Calculated properties

Within PBE0-D3(BJ)//ωB97X-D3(BJ), the gas-phase dissociative electron attachment e⁻ + SCl3 → SCl2⁻ + Cl (remark: not checked against measurements) is found to have a reaction threshold energy from thermochemistry at 0 K of -1.15 eV.

the loss of one H atom from adsorbed AlH2 to the Al/Co-terminated CoAl(110) surface, leaving AlH* and H* was studied in r²SCAN+rVV10//rev-vdW-DF2 (remark: the same calculation in rev-vdW-DF2 missed its lab check; the slab's lower magnetic state isn't used), where its activation energy from the adsorbed reactant equals 0.04 eV.

The reaction O-H* + RuCpEt(CO)2 → O-Ru(C5H5)(CO)2* + C2H6 (RuCpEt(CO)2 = dicarbonyl(cyclopentadienyl)(ethyl)ruthenium) on amorphous TiO2 film surface with an areal OH density of 4.1/nm² (simulation cell cross-section 1.46 nm²) was studied in rev-vdW-DF2//r²SCAN+rVV10 (remark: r2SCAN+rVV10 missed its lab check on barriers; one patch of a glass that a learned potential made), where its activation energy E_a referenced to the adsorbed state equals 1.03 eV and its transition-state level, with the zero of energy at the separated reactants equals 0.21 eV.

Within PBE0-D3(BJ)//ωB97X-D3(BJ), the gas-phase dissociative ionization e⁻ + InH2Ph → InH2 + Ph⁺ + 2 e⁻ (remark: not checked against measurements) is found to have a reaction threshold energy from thermochemistry at 0 K of 11.31 eV.

Within r²SCAN molecular dynamics, one impact of a neutral 25 eV He atom on bare Si(100)-p(2×2) surface with asymmetric dimers (incident along the normal, on a line that passes 1.79 Å from Si at the top and 0.84 Å from Si 1.4 Å below the top, slab at 0 K) (remark: one trajectory, not a mean) is found to have a maximum penetration depth of He below the topmost surface atom (negative if above it) of 7.81 angstrom, a closest-approach distance r_min of the projectile to any silicon atom of 0.98 angstrom and a largest kinetic energy acquired by a recoiling Si atom of the target of 3.42 eV.

the gas-phase dissociation Hf(NMe2)3⁻ → Hf(NMe2)2⁻ + NMe2 was studied in ωB97M-V//ωB97X-D3(BJ) (remark: not checked against measurements; more diffuse functions might bind the anion more), where its reaction energy for dissociation at 0 K equals 3.83 eV.

Within LAK on r²SCAN geometries, an O atom (neighbours Ga at 1.82 Å (which has 4 O), Zn at 1.99 Å (5 O), In at 2.09 Å (5 O); 2.48 Å from the defect) at an O vacancy holding one H (charge +1; as H on metal; the missing O was bonded to 1 In and 2 Ga; nearest metals Ga at 1.7 Å, In at 2.2 Å, Ga at 2.5 Å, Zn at 3.0 Å and Ga at 3.5 Å) in amorphous InGaZnO4 of low density (5.53 g/cm³) (remark: such values missed their lab check; a learned potential made the glass) is found to have a C_Q(¹⁷O) of 5.01 MHz and an asymmetry parameter η of the electric field gradient tensor of 0.51.

Si-site Ta (Ta_Si) in zinc-blende GeSi (F-43m) (ordered model, q = +1, Ta relaxed off-site, interstitial–vacancy-like geometry, without phonon–carrier scattering, n_def = 1×10²⁰ cm⁻³) was studied in r²SCAN + T-matrix and Boltzmann transport (remark: this method missed its lab check on dopants that give free carriers; the real, disordered material conducts heat much less well), where its mean phonon-defect scattering rate at 0.5 THz (mass perturbation only) equals 0.046 ns⁻¹, its mean phonon-defect scattering rate at 1 THz (mass perturbation only) equals 1.0 ns⁻¹, its mean phonon-defect scattering rate at 1.5 THz (mass perturbation only) equals 10 ns⁻¹, its mean phonon-defect scattering rate at 2 THz (mass perturbation only) equals 130 ns⁻¹, its mean phonon-defect scattering rate at 3 THz (mass perturbation only) equals 56 ns⁻¹ and its mean phonon-defect scattering rate at 4 THz (mass perturbation only) equals 36 ns⁻¹.

Within ωB97M-V//ωB97X-D3(BJ), the gas-phase dissociation GaMe(OSiMe3) → Ga(OSiMe3) + CH3 (remark: not checked against measurements) is found to have a bond strength (BDE, 0 K) of 0.75 eV.

Within r²SCAN with HSE06 band edges, P-site Sn (Sn_P) in gallium monophosphide (GaP) (best-case growth conditions for incorporation, μ_Sn = 0 eV and μ_P = -1.05 eV with the elemental standard states as zero) (remark: not checked against measurements) is found to have a defect formation energy at the valence band maximum (q = +3) of 1.87 eV, a defect formation energy at the valence band maximum (q = +1) of 1.30 eV, a defect formation energy at the valence band maximum (q = 0) of 1.63 eV, a defect formation energy at the valence band maximum (q = -1) of 2.40 eV and a defect formation energy with E_F halfway between the VBM and CBM of 1.27 eV.

Within ωB97M-V//ωB97X-D3(BJ), the gas-phase dissociation cyclopentanone⁺ → C5H7O (SMILES O=C1[CH]CCC1) + H⁺ (remark: not checked against measurements) is found to have a reaction energy for dissociation at 0 K of 8.18 eV.

the reaction CH3C(C)(CH3)NH2* → CH3C(C)(CH2)NH2* + H* on Co(0001) was studied in rev-vdW-DF2 (remark: the barrier may be too low, as DFT didn't follow the whole path), where its transition-state C–H bond length for the bond being broken equals 1.61 angstrom, its modulus of the imaginary harmonic frequency of the transition structure on a rigid slab equals 696 1/cm, its transition-state net Bader charge of the adsorbate equals -0.66 e and its ZPE(TS) − ZPE(reactant state) equals -0.17 eV.